Simulation summary

Compound  Symmetry  System  Theory  Remark  Result
gas-phase dissociative electron attachment e⁻ + HfCl2(OEt) → HfCl2⁻ + OEt  -  -  B2GP-PLYP-D3(BJ)//ωB97X-D3(BJ)  not checked against measurements; a structure keeps a stray imaginary mode  0 K thermochemical threshold energy 4.03 eV
NH3 on hydroxylated α-Al2O3(0001) with 15.3 bridging OH per nm²  -  coverage 0.73 per nm², intact  RPA@PBEsol//r2SCAN+rVV10  not checked against measurements  Ead (negative values indicate attraction to the surface) -0.34 eV
beta-Si3N4  P63/m  Pd on Si's site, net spin 3 μB at charge -1 and 2 μB at charge -2  DD-r2SCAN  the spin is unsure; such values missed their lab check  lattice relaxation energy in charge state -1, starting from the relaxed structure of charge state -2 0.73 eV; Huang–Rhys factor for lattice relaxation after the charge-state change -2 → -1, evaluated in charge state -1 19; effective harmonic phonon energy of the q = -1 potential energy curve in the -1/-2 configuration coordinate diagram 31 meV; lattice relaxation energy in charge state -2, starting from the relaxed structure of charge state -1 0.72 eV; Huang–Rhys factor for lattice relaxation after the charge-state change -1 → -2, evaluated in charge state -2 18; effective harmonic phonon energy of the q = -2 potential energy curve in the -1/-2 configuration coordinate diagram 31 meV
pseudomorphic W on Nb(100)  -  -  r2SCAN+rVV10  -  equibiaxial mismatch strain εxx = εyy relative to the film's own bcc (100) (tensile > 0) 4.2 %
cubic Y2O3  Ia-3  oxygen divacancy, charge +1, spin 1/2, about C2 symmetry, nucleus: O with 4 Y at 2.23 to 2.34 Å, 4.68 Å from the atom with the most spin, mean of 2 alike  r2SCAN on HSE06 geometries  in a test radical the isotropic part was over 25% off the all-electron value  isotropic hyperfine parameter a for ¹⁷O 6.21 MHz; ¹⁷O axial hyperfine parameter b with A∥ = a + 2b 1.04 MHz
amorphous WO3 with 4.1 OH per nm² (a model of tungsten's native oxide)  -  reaction Hf(MeCp)2Me2 → Hf(MeCp)2Me* + Me* (Hf(MeCp)2Me2 = dimethylbis(methylcyclopentadienyl)hafnium), 1.46 nm² cell, gas at 10 Pa  transition-state theory on rev-vdW-DF2//r2SCAN+rVV10  this method missed its lab check on sticking probabilities; one patch of a glass that a learned potential made; the product can fall back, so it assumes a further step that takes 1 s; with estimated vibrations  log10 of the net rate per site in s⁻¹ at 150 °C, ignoring competing reactions -1.6; log10 of the net rate per site in s⁻¹ at 250 °C, ignoring competing reactions -3.9; log10 of the net rate per site in s⁻¹ at 350 °C, ignoring competing reactions -5.7; log10 of the net rate per site in s⁻¹ at 450 °C, ignoring competing reactions -7.0
wurtzite Al0.67Sc0.33N with Gd on 4.17% of the cation sites  -  stress-free, one quasi-random Al30Sc16Gd2N48 cell, lowest unconstrained path found for polarization reversal in 48 formula units  DFT-LDA  not checked against measurements  energy barrier to polarisation reversal, ΔEb 59.9 meV per formula unit
amorphous Ga2O3  -  Ga atom (neighbours O at 1.87, 1.89, 1.89, 1.91 and 2.16 Å; nearest metal Ga at 2.80 Å; 4.59 Å from the defect) at an O vacancy (charge +1; the missing O was bonded to 3 Ga; nearest metals Ga at 1.7 Å, Ga at 2.3 Å, Ga at 3.1 Å, Ga at 3.3 Å and Ga at 3.6 Å)  HSE06 on r2SCAN geometries  a learned potential made the glass; this form is never the stable one in HSE06  integrated s spin density within the atom's PAW sphere 0.002 electrons; atomic p spin population (PAW sphere) 0.002 electrons; on-site d spin population (PAW sphere) 0.001 electrons
In-Ga-O in the amorphous phase (In:Ga at. ratio 2:1)  -  O atom (bonded to 1 In and 2 Ga; to 2 In and 2 Ga without the defect; 2.77 Å from the defect) at an O vacancy holding one H (charge +1; as H on metal; the missing O was bonded to 2 In and 1 Ga; nearest metals In at 2.0 Å, In at 2.1 Å, Ga at 2.8 Å, In at 3.1 Å and Ga at 3.2 Å)  LAK on r2SCAN geometries  such values missed their lab check; a learned potential made the glass; includes a lasting rearrangement of the glass; the sign means little, as η is near 1  C_Q (e²qQ/h) of ¹⁷O 4.95 MHz
antipolar Pbca-ZrO2 with 6.25% of the host cations replaced by scandium and 1.56% of the oxygen sites left vacant to compensate  -  clamped to the polar phase's (001) plane at 0% biaxial strain, in its own lowest orientation, one quasi-random Zr30Sc2O63 cell  GGA-PBEsol  not checked against measurements  film energy relative to the polar orthorhombic phase (Pca2_1) film -6.8 meV per formula unit
gas-phase reaction SiMe3Br → SiMe2Br + Me  -  -  a collision-limit estimate on ωB97M(2)//PBE0-D3(BJ)  not checked against measurements  log10 of an upper bound on the high-pressure rate constant in s⁻¹ at 200 °C -24.3; log10 of an upper bound on the high-pressure rate constant in s⁻¹ at 300 °C -16.7; log10 of an upper bound on the high-pressure rate constant in s⁻¹ at 400 °C -11.4
pristine Rh(111)  -  surface Rh atom (bonded to H and 9 Rh; level with the adsorbate-free surface's top heavy atom; one of 2 alike) beside reacted SiH2I2 (split into SiH (on Rh), H (on Rh) and 2 × I (on Rh)), coverage 1.01 per nm²  r2SCAN on r2SCAN+rVV10 geometries  other products may be lower  ground-state Bader charge of Rh 0.01 e; final-state Bader charge of Rh, including the core-hole charge -0.11 e; highest minus lowest initial-state Rh 3d5/2 core-level shift (CLS) among like atoms 0.11 eV
the aqueous cleavage of the Si-N bond of Si(NH2)3-N(SiH3)2 (a cluster model of silicon nitride) by OH⁻ with N(CH3)4⁺  -  3 further explicit waters, etchant at 1 mol/L, its parts already together, associative path  LC-ωPBE-D3(BJ)/SMD//B3LYP-D4  this method missed its lab check  relative Gibbs energy of the pre-reactive complex (25 °C, separated reactants as zero) 20.8 kJ/mol; free energy of the Si–O bond-forming transition state TS1 relative to the isolated reactants at 25 °C 55.5 kJ/mol; free energy ΔG of the reaction intermediate referenced to infinitely separated reactants (adduct, 25 °C) 35.7 kJ/mol; Gibbs free energy of TS2 (Si–N bond cleavage with H transfer) relative to the separated reactants at 25 °C 64.5 kJ/mol; Gibbs free energy of the product complex relative to the separated reactants at 25 °C -21.2 kJ/mol
bare CoSi2(111), ending in a Si-Co-Si trilayer  -  surface Co atom (bonded to 7 Si, and to C of the adsorbate; 0.4 Å below the adsorbate-free surface's top heavy atom) beside reacted EtCOOH (split into C3H5O (on Co and Si) and OH (on Si)), coverage 0.91 per nm²  r2SCAN+rVV10  other products may be lower  length of the shortest cobalt–silicon bond 2.26 angstrom; Co-Si bond length (max) 2.45 angstrom; Co–C bond length to the adsorbate 1.87 angstrom
otherwise H-covered Ge (001)-2×1 surface with −1.5% in-plane lattice strain  -  reaction Cl* + H* → HCl(g) (recombinative desorption; both atoms leave one Ge atom) with both atoms from the first of two neighbouring top atoms that aren't dimerised (GeH-Cl and GeH-H), 2.48 nm² cell  transition-state theory on ωB97M-V//r2SCAN+rVV10 with a CCSD(T) cluster correction  r2SCAN+rVV10 missed its lab check on barriers  decadic logarithm of the kinetic constant for passing over the barrier, k in s⁻¹, at 300 °C -4.6; decadic logarithm of the kinetic constant for passing over the barrier, k in s⁻¹, at 400 °C -1.8; decadic logarithm of the kinetic constant for passing over the barrier, k in s⁻¹, at 500 °C 0.2
Ir(CH2CHCH2)(CH2CHCH)* decomposition to Ir(CH2CHCH2)* + CH2CHCH* on an Si-terminated IrSi(011) slab with axes labelled so that b < a < c  -  -  r2SCAN+rVV10//rev-vdW-DF2  the same calculation in rev-vdW-DF2 missed its lab check; the barrier may be too low, as DFT didn't follow the whole path  transition-state energy relative to the adsorbed reactant 0.32 eV
free-standing (-111) slab of monoclinic (P21/c) ZrO2 with 3 cation layers  -  with 4 H2O taken up on each face per 44 Å² cell  r2SCAN+rVV10  not checked against measurements; some molecules are loosely bound and turn easily; sensitive to the arrangement of H  mean d(cation–OH) for OH bonded to 2 cations on the face with lower E_vac 2.19 angstrom; mean Bader charge on OH coordinated to 2 cations on the lower-vacuum-level side -0.70 e; mean Bader charge of H2O bound to no cations (at the face with the lower vacuum level) -0.01 e; average bond length of H2O bonded to 1 cation on the surface with the lower vacuum level 2.35 angstrom; mean Bader charge on H2O coordinated to 1 cation on the lower-vacuum-level side 0.00 e
HF/a-InGaZnO4 (coverage 7.7 nm⁻², clean starting surface)  -  1.16 nm² cell  HSE06//r2SCAN+rVV10  a rebuilt layer, which a real surface needn't reach; one patch of a glass that a learned potential made  highest occupied state of the slab's upper half relative to the vacuum level -8.00 eV; conduction band minimum of the slab's upper half relative to vacuum -3.73 eV
gas-phase reaction Hf(MeCp)(NEt2)3 → Hf(MeCp)(NEt2)2 + NEt2  -  -  ωB97M(2)//PBE0-D3(BJ)  not checked against measurements  bond dissociation enthalpy, ΔH_298 379.6 kJ/mol
Σ3 (112) twin boundary in B20 CoSi  -  -  LDA + Landauer transport  the same calculation in r2SCAN missed its lab check on pure metals' clean boundaries; sensitive to the cell, as the crystal has few channels; its magnetic state is unsure  RA_↑ 39.9 fΩ m²; spin-down specific resistance 39.9 fΩ m²
CH2CH2OH* on F-precovered Ir(111), 11.6 F nm⁻²  -  1.03 nm² cell  RPBE//rev-vdW-DF2  the same calculation in rev-vdW-DF2 missed its lab check on clean surfaces  formation energy relative to CH4(g), H2O(g) and H2(g) 1.57 eV; shift in adsorption energy vs. the clean surface (positive if weaker) -0.84 eV
aluminum and fluorine co-doped monoclinic HfO2 (P21/c) with cation-site and anion-site dopant fractions of 12.5% and 6.25% respectively  -  stress-free, one quasi-random Hf28Al4O60F4 cell  r2SCAN+rVV10  -  crystallographic density 9.409 g/cm^3; effective polar optical phonon frequency 340 cm-1
the first transition state in the aqueous cleavage of the P-O bond of PO(OH)2-OSi(OH)3 (a cluster model of phosphosilicate glass) by water  -  3 further explicit waters, in pure water, associative path; at this point: P-O forms and H transfer  ωB97M-V/SMD//B3LYP-D4  -  Wiberg index of the scissile P–O bond to the leaving group 0.56; IAO partial charge of the central P 2.19 e; intrinsic atomic orbital (IAO) charge of the departing oxygen -1.02 e; Wiberg bond order (WBO) of the forming phosphorus–oxygen bond 0.50
fluorinated monoclinic HfO2(-111) surface at a F coverage of 18.3 nm⁻²  -  reaction Hf(PMe3)2* + 4 F* → Hf vacancy + HfF4(PMe3)2(g) at a top Hf atom (originally bonded to already come out onto the surface, 6.3 Å from its site, and has 6 F), in a rebuilt form of the surface, 1.31 nm² cell  rev-vdW-DF2//r2SCAN+rVV10  not checked against measurements; a state may be metastable; the surface has many rebuilt forms, and lower ones may exist; the surface is metastable, as it has a lower form  E_des of the etch product 3.45 eV
the reaction CH3CH2CH2CH2* → CH3CH2CH2CH* + H* on Si-terminated hexagonal MoSi2(10-11)  -  -  optB88-vdW//rev-vdW-DF2  not checked against measurements  reaction energy with each species adsorbed separately -0.03 eV
V_O+H complex in a-InZnO with In:Zn = 2:1  -  charge 0, with H bonded to Zn at 1.61 Å, Zn at 1.66 Å, and 2.54 Å from the nearest O  r²SCAN  a learned potential made the glass  Bader charge of the hydrogen atom -0.43 e
LiZrSe2  P-3m1  r2SCAN structure  HSE06 + Boltzmann transport with a constant relaxation time  the same calculation in r2SCAN missed its lab check on Hall coefficients for a constant mean free path; the lattice has imaginary phonons at 295 K in one or more functionals; so anisotropic that a polycrystal's value can lie far from the mean  295 K ordinary Hall coeff. (low field, B along a, − for electrons, + for holes) -0.282 ×10⁻¹⁰ m³/C; low-field ordinary RH (295 K, H ∥ c) -2.90 ×10⁻¹⁰ m³/C; orientationally averaged weak-field ordinary Hall coefficient at 295 K -1.15 ×10⁻¹⁰ m³/C
dehydrated amorphous SiO2 surface exposing strained silicon atoms and bearing 1.4 free OH groups per square nanometer  -  N atom (in C3H8N; bonded to 2 C, and to Si of the surface) of reacted Hf(NEtMe)4 (split into C6H16HfN2 (on O and Si) and 2 × C3H8N (on Si)), coverage 0.69 per nm²  r2SCAN+rVV10  one small patch, and a learned potential made the glass; the surface is metastable, as it has a lower form; other products may be lower  length of the shortest nitrogen–carbon bond 1.45 angstrom; N-C bond length (max) 1.46 angstrom; bond length between adsorbate N and surface Si 1.70 angstrom; z − z(top heavy atom of the adsorbate-free surface) -0.5 angstrom
one N atom replacing one O atom in amorphous In-Ga oxide (In:Ga atomic ratio 1:1)  -  mean over sites  HSE  a learned potential made the glass; not checked against measurements, and a related check on crystals missed; a single hole may be bound too weakly  U_eff -0.24 eV
o-HfO2  Pca2_1  Pd diffusing interstitially, path: the lowest for long-range travel along one line, charge 0  r²SCAN  not checked against measurements  diffusion energy barrier 0.87 eV; migration volume ΔVm = ∂Em/∂P 3.3 Å³; ∂Em/∂ε_biax in the (001) plane, tensile strain positive -152 meV/%; strain coefficient of the migration energy under uniaxial tension along [100] -81 meV/%
gas-phase reaction [BaH2]2 → 2 BaH2  -  -  a collision-limit estimate on CCSD(T)//PBE0-D3(BJ)  not checked against measurements  log10 of an upper bound on the high-pressure rate constant in s⁻¹ at 200 °C -6.6; log10 of an upper bound on the high-pressure rate constant in s⁻¹ at 300 °C -2.2; log10 of an upper bound on the high-pressure rate constant in s⁻¹ at 400 °C 0.9
Si(100)-(2×1):H with one H on each dimer atom  -  etch step (*Si)Si(OH)3 + H2O(g) + NH3(g) → *SiH + NH3(g) + Si(OH)4(g) (H2O breaking the last Si-Si back bond, with NH3 as the proton's relay; once the site has reacted with 2 H2O), 1.18 nm² cell  transition-state theory on r2SCAN+rVV10  this method missed its lab check on barriers  log10 of the unimolecular rate constant in s⁻¹ at 25 °C, adsorbed state to transition state 3.1; log10 of the unimolecular rate constant in s⁻¹ at 250 °C, adsorbed state to transition state 6.7; log10 of the unimolecular rate constant in s⁻¹ at 600 °C, adsorbed state to transition state 8.6